Calculated properties

- Al5As4InP2 (P3m1), -1.5% biaxial strain in the (0001) plane, other dimensions held: r2SCAN+D3(BJ) effective mass of electrons 0.33 m₀
- Li2O (Pnma), at 8 GPa: MVS effective mass of electrons 1.04 m₀
- Cl2FSn (I4/mmm), at 4 GPa: GGA-PBEsol effective mass of electrons 0.23 m₀
- In6WO12 (R-3), on the lattice of Tl6WO12: r²SCAN effective mass of electrons 0.23 m₀
- I6In2RbY (R3): HSE (remark: doubtful) effective mass of electrons 1.83 m₀
- VCdI4 (C2/m): rev-vdW-DF2 (remark: doubtful: the gap is so narrow that the bands may be inverted) effective mass of electrons 0.44 m₀
- lithium borocarbide (P63/mmc): DFT-LDA effective mass of electrons 0.18 m₀
- ordered W0.5Mo0.5O3 (R3m), -1.5% biaxial strain in the (0001) plane, other dimensions held: GGA-PBEsol effective mass of electrons 0.72 m₀
- AuRbSe2Te (C2/c): PBEsol+D3 (remark: doubtful: the gap is so narrow that the bands may be inverted) effective mass of electrons 0.19 m₀
- HgPbSe4Zn2 (P3m1): r²SCAN effective mass of electrons 0.61 m₀
- ZrSnPtS6 (P-31c): r2SCAN+rVV10 effective mass of electrons 2.26 m₀
- NaBaZnBi (F-43m): LAK effective mass of electrons 0.19 m₀
- Br4Cs2I2S (I4/mmm): GGA-PBEsol effective mass of electrons 0.24 m₀
- Br2CuFeI2 (P1): GGA-PBEsol effective mass of electrons 3.92 m₀
- Li2Bi2ZrO4Se2 (I4/mmm): rev-vdW-DF2 effective mass of electrons 0.26 m₀
- KMg4PAs2 (P4/mmm), at 3 GPa: HSE (remark: doubtful) effective mass of electrons 0.38 m₀